At the HSE06 level, a W–vacancy defect pair (W$_{In}$–V$_{In}$) in InGaZnO$_4$ [P2/m, monoclinic] (Ga and Zn ordered in rows, charge +2, spin 1, on the In site with 6 O at a mean 2.19 Å and the In site with 6 O at a mean 2.19 Å, about C2 symmetry, nucleus: O with 1 Zn at 2.04 Å and 2 In at 2.20 to 2.22 Å, with the most spin, mean of 2 alike) shows an atomic p spin population ρ$_p$ (PAW sphere) of 0.713 electrons.
According to HSE06, a vacancy on the O sublattice in ferroelectric orthorhombic HfO$_2$ (charge -1, spin 1/2, on the O site with 4 Hf at a mean 2.18 Å, about C1 symmetry, nucleus: O with 3 Hf at 2.02 to 2.17 Å, 5.5 Å from the atom with the most spin) (remark: the electron may be partly the host's own) has an atomic p spin population ρ$_p$ (PAW sphere) of 0.003 electrons.
According to HSE06, a vacancy on the Hf sublattice in hafnon (HfSiO$_4$) (charge +1, spin 1/2, about C1 symmetry, nucleus: O with 1 Si at 1.70 Å and 1 Hf at 2.34 Å, with the most spin) (remark: the state is in doubt) has an atomic p spin population ρ$_p$ (PAW sphere) of 0.696 electrons.
According to HSE06, a F–vacancy defect pair (F$_{O}$–V$_{N}$) in sinoite (Si$_2$N$_2$O) (charge +1, spin 1/2, about C1 symmetry, nucleus: O with 2 Si at 1.61 to 1.63 Å, 1.61 Å from the atom with the most spin) (remark: this charge is never the stable one) has an atomic p spin population ρ$_p$ (PAW sphere) of 0.028 electrons.
At the HSE06 level, F on O's site next to Ge on Si's site in alpha-quartz SiO2 [P3221] (charge 0, spin 1/2, about C1 symmetry, nucleus: O with 2 Si at 1.61 to 1.62 Å, 2.8 Å from the atom with the most spin) shows an atomic p spin population ρ$_p$ (PAW sphere) of 0.039 electrons.
At the HSE06 level, Ga on Zn's site next to a vacancy of Zn in wurtzite ZnO [P63mc] (charge +1, spin 1, about Cs symmetry, nucleus: O with 3 Zn at 1.89 to 1.91 Å, 3.49 Å from the atom with the most spin) shows an atomic p spin population ρ$_p$ (PAW sphere) of 0.036 electrons.
At the HSE06 level, F on O's site next to a vacancy of O in monoclinic ZrO2 [P21/c] (charge 0, spin 1/2, on the O site with 4 Zr at a mean 2.21 Å and the O site with 3 Zr at a mean 2.09 Å, about C1 symmetry, nucleus: O with 3 Zr at 2.05 to 2.14 Å, 5.08 Å from the atom with the most spin) shows an atomic p spin population ρ$_p$ (PAW sphere) of 0.002 electrons.
According to HSE06, a Sb-on-Al substitution in corundum (Al$_2$O$_3$) (charge -1, spin 1/2, about C3 symmetry, nucleus: O with 3 Al at 1.81 to 1.92 Å and 1 Sb at 2.08 Å, 2.08 Å from the atom with the most spin, mean of 3 alike) has an atomic p spin population ρ$_p$ (PAW sphere) of 0.008 electrons.
At the HSE06 level, an O–P defect pair (O$_{N}$–P$_{Si}$) in beta-Si$_3$N$_4$ (charge +1, spin 1/2, on the N site with 3 Si at a mean 1.73 Å, about Cs symmetry, nucleus: N with 1 P at 1.65 Å and 2 Si at 1.78 Å, 1.65 Å from the atom with the most spin) (remark: this charge is never the stable one) shows an atomic p spin population ρ$_p$ (PAW sphere) of 0.092 electrons.
According to HSE06, an O-on-N substitution in wurtzite AlN [P6$_3$mc, hexagonal] (charge 0, spin 1/2, about Cs symmetry, nucleus: O with 4 Al at 1.85 to 2.03 Å, part of the defect, 2.03 Å from the atom with the most spin) (remark: this charge is never the stable one) has an atomic p spin population ρ$_p$ (PAW sphere) of 0.043 electrons.
At the HSE06 level, a native Ga interstitial in β-Ga$_2$O$_3$ (charge +2, spin 1/2, about Cs symmetry, nucleus: O with 4 Ga at 1.90 to 2.17 Å, 2.93 Å from the atom with the most spin) (remark: this charge is never the stable one) shows an atomic p spin population ρ$_p$ (PAW sphere) of 0.047 electrons.
According to HSE06, a N–vacancy defect pair (N$_{O}$–V$_{Mg}$) in periclase (MgO) (charge -2, spin 1/2, about C4v symmetry, nucleus: N with 5 Mg at 2.09 to 2.10 Å, part of the defect and with the most spin) has an atomic p spin population ρ$_p$ (PAW sphere) of 0.524 electrons.
According to HSE06, a native O interstitial in bixbyite In$_2$O$_3$ [Ia$\bar{3}$, cubic] (charge -1, spin 1/2, about C1 symmetry, nucleus: O with 4 In at 2.10 to 2.42 Å and 1 O at 2.23 Å, 2.23 Å from the atom with the most spin) (remark: this charge is never the stable one) has an atomic p spin population ρ$_p$ (PAW sphere) of 0.228 electrons.
According to HSE06, Li on Ga's site in wurtzite GaN [P63mc] (charge -1, spin 1/2, about C3v symmetry, nucleus: Li with 3 N at 1.96 Å, part of the defect, 2.45 Å from the atom with the most spin) has an atomic p spin population ρ$_p$ (PAW sphere) of 0.001 electrons.
According to HSE06, a Cu-on-Ti substitution in anatase (TiO$_2$) (charge +1, spin 2, about Cs symmetry, nucleus: O with 2 Ti at 1.89 to 1.96 Å and 1 Cu at 1.95 Å, 1.95 Å from the atom with the most spin, mean of 2 alike) (remark: a lower, rearranged state exists) has an atomic p spin population ρ$_p$ (PAW sphere) of 0.135 electrons.
At the HSE06 level, a C-on-O substitution in HfZrO$_4$ [Pc, monoclinic] (polar orthorhombic phase, Hf and Zr in alternate (001) planes, charge +1, spin 1/2, on the O site with 2 Hf and 2 Zr at a mean 2.19 Å, about C1 symmetry, nucleus: O with 1 C at 1.43 Å, 2 Zr at 2.14 to 2.17 Å and 2 Hf at 2.72 to 2.75 Å, 1.43 Å from the atom with the most spin) (remark: this charge is never the stable one) shows an atomic p spin population ρ$_p$ (PAW sphere) of 0.080 electrons.